Calculated properties

With r2SCAN+rVV10, we obtain for a freestanding ZrO2 membrane with (100) faces and 6 cation layers, derived from the antipolar orthorhombic Pbca polymorph (1 adsorbed NH3 per face per 27 Å² surface unit cell, indices based on a 10.1 × 5.3 × 5.1 Å unit cell) (remark: not checked against measurements; sensitive to the arrangement of H; the k-mesh can miss a band edge) an ionisation energy (mean of both faces) of 5.49 eV, an electron affinity (mean of both faces) of 1.31 eV and a theoretical band gap (counting any surface states) of 4.18 eV.
Calculations on an unsupported 12-cation-layer HfO2 (110) slab cleaved from the tetragonal P42/nmc phase (indexing cell: 3.6 × 3.6 × 5.2 Å, adsorbates: none) with one-shot HSE06 on r2SCAN+rVV10 orbitals and geometries (remark: this method missed its lab check; it may have no barrier to the lower form; only metastable; the k-mesh can miss a band edge) yield an ionisation energy (from the bulk band edge, mean of both faces) of 8.95 eV.
Calculations on an unsupported 4-cation-layer Hf0.5Zr0.5O2 (110) slab cleaved from the tetragonal P42/nmc phase (indexed with a = 3.6 Å, b = 3.6 Å, c = 5.2 Å, alternating Hf/Zr planes, unpassivated, symmetry imposed) with HSE06 on r2SCAN+rVV10 geometries (remark: not checked against measurements; keeps its phase only while its symmetry is held; the k-mesh can miss a band edge) yield an ionisation energy (mean of both faces) of 8.12 eV, an electron affinity (mean of both faces) of 3.52 eV and a theoretical band gap (counting any surface states) of 4.60 eV.